Relaxed structures from a DFT study of a P vacancy near the interface of Al2O3 on In-terminated InP(001)

They can include metastable forms and reference structures, such as a clean host or a free molecule. Learned potentials proposed many of the starting structures, and made any amorphous part.

A periodic cell (Al58H2In56O98P47, charge -1), relaxed in r2SCAN:
261
Lattice="11.8136 0 0 0 11.8136 0 0.3338 0.4991 31.6408" pbc="T T T"
In 6.446 5.715 0.023
In 0.505 0.135 0.095
O 7.894 10.84 0.122
In 8.986 3.063 0.172
In 11.477 6.307 0.188
In 2.76 3.32 0.259
In 6.07 0.035 0.45
In 2.934 9.094 1.022
In 8.926 9.231 0.952
P 4.538 4.745 1.592
P 7.413 1.783 1.726
P 10.264 4.661 1.734
P 1.538 1.722 1.842
P 7.312 7.483 1.797
P 1.358 7.401 1.851
P 10.654 10.774 1.899
P 4.546 10.648 2.068
In 8.97 0.316 3.236
In 11.824 3.217 3.22
In 5.932 3.286 3.219
In 3.054 6.061 3.251
In 8.807 6.084 3.332
In 2.972 0.349 3.43
In 5.967 8.985 3.404
In 0.051 9.083 3.355
P 1.544 4.622 4.732
P 7.503 10.572 4.698
P 4.531 1.812 4.793
P 10.362 1.801 4.774
P 10.369 7.548 4.763
P 4.421 7.559 4.812
P 1.557 10.547 4.812
P 7.377 4.641 4.883
In 6.013 0.248 6.19
In 11.837 0.256 6.197
In 8.914 9.069 6.22
In 3.005 3.221 6.315
In 0.071 6.095 6.264
In 3.008 9.076 6.302
In 8.981 3.233 6.369
In 5.838 6.095 6.379
P 1.546 1.651 7.685
P 7.409 1.746 7.727
P 1.494 7.627 7.736
P 7.456 7.579 7.704
P 4.561 10.549 7.672
P 10.342 10.61 7.663
P 10.594 4.579 7.892
P 4.257 4.756 7.935
In 3.05 0.183 9.13
In 11.814 9.149 9.133
In 8.889 0.252 9.18
In 5.892 3.227 9.187
In 8.983 6.116 9.168
In 5.998 9.073 9.181
In 0.391 3.074 9.509
In 2.643 6.22 9.59
P 4.446 1.706 10.628
P 7.444 4.682 10.626
P 10.417 7.632 10.634
P 1.506 10.584 10.63
P 10.391 1.656 10.667
P 4.504 7.641 10.658
P 7.446 10.566 10.653
In 2.554 3.146 11.675
In 0.456 6.239 11.797
In 6.002 0.305 12.095
In 9.004 3.264 12.077
In 5.919 6.103 12.127
In 8.896 9.044 12.117
In 3.014 9.125 12.082
In 11.814 11.986 12.183
P 4.261 4.554 13.344
P 10.603 4.762 13.424
P 7.483 1.825 13.537
P 4.509 10.588 13.489
P 1.471 1.756 13.561
P 7.468 7.543 13.614
P 1.555 7.699 13.628
P 10.302 10.517 13.645
In 3.04 0.277 14.887
In 5.835 3.217 14.918
In 3.014 6.088 14.955
In 9.043 6.059 15.038
In 5.992 9.143 14.953
In 8.889 0.324 15.051
In 11.828 3.231 15.083
In 11.765 9.023 15.117
P 4.642 1.512 16.416
P 4.604 7.545 16.409
P 1.417 10.749 16.352
P 7.418 4.576 16.49
P 1.563 4.704 16.545
P 7.274 10.76 16.452
P 10.399 1.689 16.614
P 10.489 7.425 16.719
In 2.966 9.097 17.41
In 8.815 9.106 17.51
In 3.026 2.945 17.622
In 6.355 6.408 17.907
In 0.308 0.446 18.139
In 8.779 2.995 18.09
O 1.485 7.941 18.344
In 6.027 0.347 18.418
In 0.476 6.146 18.419
O 7.294 8.094 18.578
O 1.498 2.027 18.766
O 7.754 1.398 19.119
O 4.412 3.302 19.138
H 9.48 4.084 19.243
O 2.672 10.126 19.285
O 8.608 10.223 19.34
O 4.301 0.663 19.741
O 3.335 5.971 19.656
Al 1.3 8.991 19.725
O 5.613 10.225 19.799
O 0.663 4.587 19.892
O 6.046 5.81 19.93
Al 7.12 9.28 19.894
Al 4.567 4.812 19.97
O 11.408 9.34 19.988
O 11.51 11.787 20.072
Al 1.088 2.91 20.221
Al 10.078 10.646 20.303
Al 3.959 10.823 20.302
O 11.693 6.939 20.62
Al 4.344 2.218 20.72
Al 7.927 1.411 20.93
O 11.377 2.46 20.999
O 6.215 2.168 21.107
Al 3.042 6.789 21.129
O 2.231 8.313 21.089
O 2.559 2.916 21.216
O 9.493 0.442 21.318
Al 0.398 5.486 21.378
O 7.128 8.218 21.366
Al 6.162 6.7 21.505
Al 10.935 8.33 21.488
O 4.715 4.009 21.567
O 9.537 9.54 21.597
O 8.495 3.049 21.687
Al 11.341 0.782 21.77
O 3.149 10.633 21.974
Al 10.22 3.245 22.127
Al 6.654 3.665 22.105
O 2.065 5.631 22.123
O 4.501 6.892 22.12
O 7.265 11.946 22.123
O 4.234 1.164 22.329
O 10.878 4.878 22.39
O 1.202 0.89 22.538
O 6.876 5.431 22.535
Al 3.025 4.058 22.576
O 9.824 7.379 22.629
Al 2.124 9.241 22.614
Al 8.431 8.561 22.666
O 0.305 9.044 22.675
Al 5.911 1.06 22.793
Al 8.911 11.511 22.994
Al 2.818 12.12 22.983
O 10.807 11.458 23.196
O 10.928 2.3 23.453
O 6.448 2.667 23.557
Al 10.196 6.008 23.639
O 1.568 3.706 23.758
O 2.847 8.088 23.78
O 8.499 9.976 23.849
Al 0.981 2.022 23.948
O 4.105 4.729 23.863
Al 3.776 6.545 23.96
O 7.566 7.698 24.015
Al 11.73 10.214 23.972
O 8.768 1.104 24.148
Al 7.168 6.009 24.235
O 1.748 10.32 24.232
O 8.876 5.184 24.44
O 2.744 1.21 24.536
O 6.092 0.424 24.574
O 11.666 6.343 24.595
Al 7.265 1.732 24.788
Al 1.131 5.083 24.864
O 5.27 6.835 24.851
Al 10.23 1.634 25.098
Al 2.359 8.959 25.247
Al 8.132 8.952 25.282
O 12.017 1.406 25.41
Al 4.982 4.537 25.384
O 6.722 4.754 25.411
O 2.566 5.937 25.381
O 10.952 9.559 25.409
O 6.319 9.562 25.578
O 9.401 7.584 25.758
Al 8.453 4.127 25.899
Al 11.319 7.753 25.872
O 10.153 3.314 25.985
Al 5.37 8.157 26.046
Al 6.038 11.239 26.05
Al 3.647 1.378 26.057
O 4.565 2.948 26.127
O 7.763 2.492 26.239
O 0.996 4.265 26.45
O 1.202 8.305 26.38
O 3.69 8.733 26.364
O 9.684 0.461 26.49
O 4.524 11.798 26.738
O 8.547 9.722 26.891
Al 10.228 10.515 26.884
Al 0.715 0.963 26.997
O 4.461 5.312 27.008
Al 2.579 5.074 27.142
Al 11.37 3.582 27.249
O 11.058 6.527 27.205
Al 9.291 6.642 27.243
O 6.522 7.45 27.246
O 12.029 11.161 27.244
O 2.354 1.427 27.308
O 8.605 5.047 27.441
O 6.896 12.077 27.407
Al 8.382 1.285 27.592
Al 2.563 8.074 27.752
Al 4.78 3.629 27.893
O 11.504 1.982 28.046
O 1.889 6.413 28.11
Al 5.52 6.318 28.27
Al 7.621 8.864 28.251
O 3.039 3.78 28.367
O 10.778 9.421 28.423
Al 5.358 12.143 28.54
O 4.857 2.055 28.622
O 6.125 4.618 28.645
Al 12.05 6.128 28.571
O 4.119 7.532 28.551
O 6.044 9.683 28.619
O 8.807 7.477 28.661
O 8.525 2.676 28.753
O 11.649 4.42 28.828
Al 0.38 10.357 28.781
Al 3.037 1.909 28.943
Al 7.855 4.255 28.917
O 1.971 9.511 28.862
O 9.193 12.128 29.043
O 3.659 11.93 29.339
Al 10.647 1.217 29.43
Al 5.143 8.547 29.577
Al 9.975 8.404 29.685
O 11.432 7.101 29.821
O 8.44 9.547 29.756
O 6.096 7.086 29.936
O 11.776 11.702 29.91
Al 2.996 10.491 29.983
Al 8.031 11.214 30.01
O 6.427 12.021 30.03
O 1.717 2.144 30.149
Al 0.555 3.492 30.192
O 8.108 4.835 30.621
O 10.893 2.484 30.734
O 4.149 9.365 30.727
H 4.258 3.037 30.857
O 1.265 4.74 31.212
O 10.353 8.464 31.434
O 2.097 10.831 31.445

A periodic cell (Al58H2In56O98P47, charge -1), relaxed in r2SCAN:
261
Lattice="11.8136 0 0 0 11.8136 0 0.3338 0.4991 31.6408" pbc="T T T"
In 6.452 5.727 0.021
In 0.514 0.136 0.094
O 7.896 10.844 0.125
In 8.986 3.064 0.166
In 11.485 6.336 0.193
In 2.765 3.3 0.26
In 6.069 0.041 0.448
In 2.937 9.09 1.018
In 8.931 9.239 0.958
P 4.511 4.768 1.566
P 7.41 1.788 1.724
P 10.296 4.655 1.71
P 7.32 7.489 1.801
P 1.552 1.698 1.86
P 1.339 7.44 1.884
P 10.656 10.79 1.895
P 4.544 10.646 2.063
In 8.975 0.326 3.24
In 11.836 3.209 3.217
In 5.876 3.283 3.178
In 3.042 6.074 3.249
In 8.865 6.096 3.295
In 5.964 8.994 3.402
In 0.059 9.156 3.403
In 2.959 0.3 3.464
P 1.541 4.628 4.731
P 7.501 10.581 4.697
P 4.507 1.796 4.789
P 10.39 1.787 4.78
P 7.377 4.646 4.757
P 4.389 7.596 4.805
P 10.391 7.58 4.765
P 1.548 10.569 4.949
In 5.976 0.222 6.189
In 8.89 3.209 6.25
In 5.925 6.14 6.242
In 8.942 9.109 6.218
In 11.87 0.363 6.346
In 2.973 3.195 6.313
In 0.1 6.131 6.267
In 2.971 9 6.423
P 7.472 1.658 7.687
P 4.507 4.65 7.727
P 10.352 4.702 7.702
P 7.384 7.683 7.657
P 4.461 10.622 7.712
P 10.431 10.551 7.707
P 1.427 1.923 7.91
P 1.607 7.399 7.927
In 6.005 3.151 9.141
In 8.859 6.207 9.117
In 8.939 0.194 9.182
In 2.963 0.305 9.181
In 11.89 9.036 9.18
In 5.932 9.135 9.181
In 11.753 3.545 9.555
In 3.099 5.786 9.565
P 4.486 1.749 10.63
P 7.44 4.689 10.623
P 10.368 7.596 10.631
P 1.507 10.582 10.633
P 10.348 1.693 10.665
P 4.539 7.611 10.663
P 7.438 10.564 10.654
In 3.058 3.618 11.72
In 11.768 5.727 11.762
In 5.945 0.25 12.097
In 11.893 0.292 12.137
In 8.867 3.173 12.112
In 2.921 8.996 12.051
In 8.937 9.092 12.118
In 6.039 6.19 12.169
P 1.591 1.988 13.367
P 1.401 7.42 13.398
P 4.41 10.525 13.445
P 7.417 1.725 13.586
P 10.345 4.616 13.62
P 4.52 4.681 13.569
P 10.393 10.571 13.591
P 7.529 7.629 13.673
In 2.995 0.349 14.765
In 5.961 9.194 14.949
In 8.936 0.284 15.049
In 2.971 6.131 14.958
In 11.79 8.93 14.985
In 5.918 3.167 15.065
In 11.869 3.184 15.079
In 8.96 6.074 15.171
P 1.401 10.748 16.234
P 4.598 1.452 16.417
P 4.57 7.596 16.4
P 1.568 4.695 16.545
P 7.285 10.765 16.453
P 10.426 1.659 16.616
P 7.413 4.57 16.63
P 10.516 7.444 16.719
In 2.947 9.167 17.386
In 8.819 9.103 17.509
In 3.026 2.93 17.624
In 6.283 6.435 17.924
In 0.331 0.404 18.12
In 8.842 2.98 18.134
O 1.497 7.962 18.325
In 6.031 0.34 18.418
In 0.511 6.151 18.42
O 7.286 8.094 18.571
O 1.496 2.003 18.764
O 7.761 1.394 19.124
O 4.411 3.3 19.137
H 9.604 4.021 19.289
O 2.636 10.17 19.271
O 8.598 10.22 19.34
O 4.308 0.665 19.745
O 3.322 5.967 19.655
Al 1.297 8.996 19.716
O 5.596 10.215 19.791
O 0.668 4.575 19.888
O 6.024 5.821 19.943
Al 7.109 9.277 19.889
Al 4.556 4.808 19.975
O 11.401 9.331 19.976
O 11.509 11.777 20.058
Al 1.088 2.896 20.215
Al 10.072 10.64 20.296
Al 3.947 10.829 20.295
O 11.713 6.936 20.614
Al 4.347 2.217 20.723
Al 7.928 1.408 20.933
O 11.381 2.449 21.005
O 6.217 2.168 21.109
Al 3.038 6.79 21.129
O 2.243 8.325 21.073
O 2.558 2.911 21.213
O 9.495 0.436 21.314
Al 0.401 5.476 21.372
O 7.124 8.219 21.365
Al 6.155 6.703 21.514
Al 10.938 8.324 21.48
O 4.711 4.005 21.569
O 9.54 9.534 21.591
O 8.496 3.045 21.69
Al 11.347 0.767 21.755
O 3.147 10.637 21.969
Al 10.223 3.239 22.129
Al 6.656 3.663 22.108
O 2.065 5.629 22.122
O 4.493 6.89 22.124
O 7.267 11.946 22.125
O 4.236 1.164 22.333
O 10.879 4.875 22.383
O 1.201 0.888 22.537
O 6.874 5.43 22.537
Al 3.023 4.054 22.576
O 9.827 7.373 22.62
Al 2.126 9.242 22.607
Al 8.435 8.558 22.661
O 0.308 9.043 22.665
Al 5.912 1.058 22.796
Al 8.915 11.511 22.993
Al 2.818 12.121 22.984
O 10.811 11.456 23.188
O 10.927 2.312 23.466
O 6.45 2.666 23.56
Al 10.197 6.003 23.634
O 1.569 3.704 23.758
O 2.844 8.087 23.774
O 8.504 9.974 23.844
Al 0.974 2.022 23.945
O 4.104 4.726 23.864
Al 3.775 6.543 23.961
O 7.571 7.697 24.011
Al 11.732 10.211 23.965
O 8.773 1.101 24.149
Al 7.167 6.009 24.236
O 1.748 10.318 24.225
O 8.877 5.183 24.439
O 2.744 1.206 24.537
O 6.096 0.423 24.575
O 11.665 6.339 24.594
Al 7.27 1.73 24.789
O 5.273 6.838 24.845
Al 1.132 5.082 24.863
Al 10.231 1.639 25.104
Al 2.359 8.957 25.242
Al 8.135 8.951 25.278
O 12.018 1.405 25.411
Al 4.984 4.528 25.382
O 6.723 4.754 25.412
O 2.565 5.939 25.379
O 10.954 9.559 25.404
O 6.322 9.561 25.574
O 9.403 7.584 25.758
Al 8.455 4.128 25.901
Al 11.32 7.751 25.871
O 10.155 3.318 25.993
Al 5.372 8.158 26.042
Al 3.648 1.373 26.056
O 4.568 2.942 26.128
Al 6.043 11.238 26.051
O 7.768 2.492 26.238
O 1.202 8.304 26.377
O 3.691 8.733 26.358
O 9.687 0.464 26.494
O 1 4.264 26.451
O 4.528 11.795 26.738
O 8.549 9.724 26.887
Al 10.231 10.516 26.88
Al 0.718 0.963 26.997
O 4.462 5.309 27.003
Al 2.581 5.073 27.142
O 11.059 6.528 27.208
Al 9.293 6.643 27.244
O 6.524 7.451 27.241
O 12.032 11.161 27.242
O 2.358 1.425 27.309
Al 11.375 3.584 27.253
O 8.603 5.05 27.442
O 6.9 12.078 27.407
Al 8.384 1.288 27.596
Al 2.565 8.073 27.747
Al 4.782 3.626 27.893
O 11.51 1.984 28.049
O 1.892 6.413 28.108
Al 7.622 8.868 28.247
Al 5.522 6.319 28.264
O 3.042 3.778 28.369
O 10.778 9.424 28.42
O 4.122 7.531 28.544
Al 5.361 12.139 28.539
O 4.861 2.052 28.622
O 6.123 4.62 28.645
Al 12.054 6.132 28.574
O 6.042 9.685 28.611
O 8.809 7.48 28.661
O 8.518 2.68 28.755
O 11.654 4.424 28.833
Al 0.383 10.356 28.777
Al 3.042 1.904 28.944
Al 7.852 4.26 28.918
O 1.974 9.509 28.857
O 9.197 12.135 29.048
O 3.662 11.927 29.338
Al 10.656 1.215 29.433
Al 5.144 8.547 29.571
Al 9.974 8.41 29.683
O 11.445 7.115 29.823
O 8.439 9.552 29.752
O 6.101 7.09 29.929
O 11.783 11.699 29.909
Al 2.998 10.487 29.98
Al 8.035 11.219 30.013
O 6.429 12.019 30.03
O 1.721 2.139 30.15
Al 0.562 3.492 30.194
O 8.108 4.842 30.62
O 10.898 2.484 30.733
O 4.149 9.359 30.723
H 4.271 2.98 30.89
O 1.286 4.728 31.213
O 10.347 8.468 31.433
O 2.098 10.827 31.44

A periodic cell (Al58H2In56O98P47, net moment 1 μB), relaxed in r2SCAN:
261
Lattice="11.8136 0 0 0 11.8136 0 0.3338 0.4991 31.6408" pbc="T T T"
In 6.45 5.711 0.003
In 0.514 0.131 0.074
In 8.984 3.043 0.14
O 7.89 10.84 0.114
In 2.757 3.296 0.235
In 11.493 6.287 0.172
In 6.062 0.03 0.43
In 8.921 9.222 0.918
In 2.937 9.069 1
P 4.519 4.751 1.556
P 7.414 1.771 1.701
P 10.276 4.636 1.705
P 1.545 1.7 1.839
P 1.351 7.399 1.85
P 7.304 7.481 1.775
P 10.646 10.778 1.863
P 4.549 10.622 2.043
In 5.905 3.273 3.146
In 8.963 0.302 3.209
In 11.818 3.191 3.196
In 3.062 6.066 3.229
In 8.831 6.083 3.264
In 0.046 9.108 3.318
In 2.972 0.302 3.403
In 5.972 8.982 3.386
P 4.561 1.753 4.732
P 1.542 4.615 4.693
P 10.343 7.591 4.71
P 7.502 10.566 4.698
P 10.362 1.767 4.765
P 7.371 4.637 4.771
P 4.417 7.576 4.808
P 1.553 10.529 4.827
In 11.87 6.137 6.148
In 6.005 0.212 6.197
In 11.831 0.234 6.211
In 3.028 3.163 6.189
In 8.918 9.087 6.226
In 8.881 3.193 6.259
In 5.932 6.128 6.274
In 3.006 9.067 6.332
P 1.559 1.689 7.656
P 7.428 1.695 7.732
P 4.445 4.625 7.719
P 10.405 4.696 7.675
P 1.487 7.55 7.735
P 7.437 7.618 7.715
P 4.508 10.588 7.723
P 10.39 10.555 7.712
In 0.261 3.358 9.103
In 3.018 0.262 9.192
In 8.961 0.262 9.192
In 5.933 3.175 9.197
In 2.764 5.859 9.214
In 8.952 6.159 9.183
In 5.92 9.05 9.198
In 11.849 9.065 9.194
P 10.511 1.818 10.581
P 7.439 4.687 10.625
P 4.369 7.477 10.582
P 1.506 10.585 10.631
P 7.438 10.568 10.646
P 4.349 1.849 10.702
P 10.503 7.508 10.715
In 2.733 3.51 12.027
In 2.97 9.041 12.034
In 5.947 0.319 12.079
In 11.858 0.269 12.125
In 8.97 3.23 12.06
In 5.954 6.156 12.117
In 8.945 9.052 12.106
In 0.266 5.978 12.194
P 4.465 10.549 13.43
P 7.472 1.788 13.529
P 1.485 1.841 13.552
P 10.414 4.642 13.635
P 4.448 4.681 13.564
P 7.481 7.593 13.612
P 10.352 10.579 13.585
P 1.545 7.661 13.65
In 3.043 0.287 14.843
In 5.991 9.191 14.942
In 8.907 0.309 15.045
In 5.932 3.185 15.03
In 8.956 6.104 15.15
In 3.032 6.153 15.075
In 11.758 9.058 15.104
In 11.821 3.181 15.193
P 1.421 10.781 16.329
P 4.636 1.48 16.422
P 4.626 7.624 16.453
P 7.28 10.777 16.452
P 7.421 4.585 16.607
P 1.569 4.705 16.58
P 10.387 1.638 16.668
P 10.497 7.468 16.724
In 2.965 9.158 17.429
In 8.818 9.132 17.535
In 3.038 2.932 17.642
In 6.33 6.439 17.956
In 0.328 0.422 18.178
In 8.817 2.992 18.159
O 1.486 7.973 18.336
In 6.03 0.346 18.445
In 0.515 6.161 18.459
O 7.303 8.113 18.599
O 1.494 2.029 18.773
O 7.754 1.402 19.139
O 4.42 3.311 19.144
H 9.566 4.073 19.284
O 2.64 10.17 19.296
O 8.594 10.254 19.353
O 4.294 0.678 19.745
O 3.32 5.976 19.661
Al 1.287 9.006 19.732
O 5.602 10.241 19.796
O 0.664 4.587 19.907
Al 7.115 9.298 19.915
Al 4.555 4.819 19.986
O 6.029 5.826 19.956
O 11.387 9.339 19.974
O 11.517 11.783 20.104
Al 1.085 2.909 20.232
Al 10.07 10.66 20.32
Al 3.946 10.843 20.314
O 11.706 6.943 20.617
Al 4.343 2.226 20.735
Al 7.921 1.413 20.951
O 11.37 2.462 21.001
O 6.211 2.171 21.12
Al 3.035 6.796 21.139
O 2.234 8.325 21.082
O 2.558 2.919 21.22
O 9.489 0.449 21.331
Al 0.395 5.487 21.392
O 7.115 8.233 21.38
Al 6.154 6.712 21.53
Al 10.928 8.333 21.485
O 4.708 4.012 21.576
O 9.53 9.543 21.599
O 8.488 3.054 21.696
Al 11.335 0.794 21.798
O 3.148 10.636 21.98
Al 10.215 3.25 22.131
Al 6.649 3.67 22.12
O 2.061 5.636 22.131
O 4.49 6.894 22.13
O 7.258 11.946 22.133
O 4.23 1.162 22.335
O 10.872 4.882 22.396
O 1.202 0.894 22.546
O 6.868 5.436 22.547
Al 3.019 4.061 22.584
O 9.823 7.38 22.622
Al 2.122 9.244 22.615
Al 8.43 8.565 22.674
O 0.302 9.053 22.664
Al 5.905 1.06 22.806
Al 8.905 11.515 23.007
Al 2.814 12.118 22.994
O 10.801 11.461 23.211
O 10.927 2.291 23.446
O 6.439 2.67 23.57
Al 10.188 6.015 23.645
O 1.564 3.71 23.76
O 2.84 8.088 23.779
O 4.101 4.727 23.871
O 8.499 9.979 23.856
Al 0.986 2.025 23.956
Al 3.773 6.546 23.974
O 7.57 7.7 24.018
Al 11.728 10.214 23.972
O 8.76 1.112 24.154
Al 7.155 6.016 24.248
O 1.746 10.323 24.229
O 8.87 5.188 24.444
O 2.743 1.208 24.544
O 6.086 0.426 24.581
O 11.665 6.348 24.592
Al 7.258 1.735 24.801
O 5.277 6.843 24.845
Al 1.129 5.089 24.866
Al 10.229 1.632 25.098
Al 2.359 8.962 25.246
Al 8.134 8.951 25.287
O 12.017 1.414 25.413
Al 4.986 4.511 25.381
O 6.721 4.75 25.416
O 2.564 5.942 25.382
O 10.953 9.556 25.407
O 6.324 9.561 25.58
O 9.404 7.583 25.757
Al 8.454 4.126 25.897
Al 11.321 7.754 25.872
O 10.153 3.313 25.98
Al 5.373 8.159 26.045
Al 3.649 1.366 26.061
O 4.571 2.93 26.131
Al 6.041 11.235 26.053
O 7.762 2.494 26.25
O 0.999 4.265 26.45
O 1.204 8.305 26.38
O 3.693 8.736 26.358
O 9.686 0.461 26.489
O 4.526 11.788 26.746
O 8.552 9.719 26.896
Al 10.23 10.513 26.882
Al 0.717 0.961 26.996
O 4.464 5.299 26.998
Al 2.584 5.07 27.14
Al 11.371 3.579 27.243
O 11.061 6.522 27.199
Al 9.295 6.636 27.239
O 6.531 7.445 27.238
O 12.03 11.159 27.237
O 2.357 1.42 27.311
O 8.609 5.042 27.439
O 6.899 12.077 27.405
Al 8.385 1.282 27.593
Al 2.567 8.069 27.744
Al 4.784 3.622 27.893
O 11.51 1.982 28.047
O 1.897 6.409 28.107
Al 5.526 6.31 28.254
Al 7.632 8.855 28.253
O 3.042 3.775 28.37
O 10.783 9.415 28.42
O 4.128 7.526 28.534
Al 5.358 12.14 28.535
O 4.861 2.051 28.626
O 6.128 4.612 28.64
Al 12.057 6.123 28.56
O 6.058 9.678 28.619
O 8.815 7.468 28.661
O 8.537 2.671 28.764
O 11.648 4.419 28.825
Al 0.386 10.35 28.77
Al 3.042 1.901 28.941
Al 7.858 4.25 28.909
O 1.977 9.506 28.853
O 9.195 12.118 29.038
O 3.661 11.927 29.341
Al 10.647 1.209 29.421
Al 5.148 8.539 29.563
Al 9.987 8.392 29.681
O 11.452 7.102 29.812
O 8.451 9.537 29.765
O 6.1 7.08 29.922
O 11.784 11.697 29.899
Al 2.999 10.484 29.973
Al 8.03 11.205 30
O 6.427 12.014 30.02
O 1.727 2.143 30.154
Al 0.556 3.485 30.178
O 8.11 4.832 30.613
O 10.902 2.472 30.729
O 4.15 9.353 30.713
H 4.283 2.99 30.882
O 1.27 4.728 31.206
O 10.354 8.434 31.436
O 2.099 10.819 31.438
